Calculations on the Br_i defect in Ni2Al3 (P-3m1) (alternative low site, Br in a 6 Al + 1 Ni environment, host Ni displaced, 0.78 Å from the nearest perfect-lattice Ni site) with r2SCAN yield a q_Bader(Br) of -1.13 e and a Br Bader volume of 22.9 Å3.